First-principles data

2H delafossite CoAgO2
functional: r2SCAN
remark: doubtful: it includes the strain energy of another functional's geometry
enthalpy of formation: -1.00 eV atom⁻¹

NiCoFe2B4 [Pm, monoclinic]
functional: RPBE
remark: doubtful: it includes the strain energy of another functional's geometry
enthalpy of formation: -0.29 eV atom⁻¹

HfPtS4 [P2/m], sheet, 1 layer
functional: rev-vdW-DF2
remark: doubtful: it includes the strain energy of another functional's geometry
enthalpy of formation: -1.02 eV atom⁻¹

MgSnGeSiN4 [P1]
functional: WC
remark: doubtful: it includes the strain energy of another functional's geometry
enthalpy of formation: -0.52 eV atom⁻¹

Zn3CdMg2O6 [R3, rhombohedral]
functional: RPBE
enthalpy of formation: -1.64 eV atom⁻¹

Hg2Ca3 [P4/mbm, tetragonal]
functional: PBEsol
enthalpy of formation: -0.52 eV atom⁻¹
observed: formation enthalpy = -0.496 eV/atom (298 K, Knudsen effusion mass spectrometry)

Si2GeN4 [P21/m, monoclinic]
functional: PBE+D3
remark: doubtful: it includes the strain energy of another functional's geometry
enthalpy of formation: -0.81 eV atom⁻¹

CdZn3 [Imm2, orthorhombic]
functional: MACE-MPA-0 (machine-learned potential)
enthalpy of formation: 0.07 eV atom⁻¹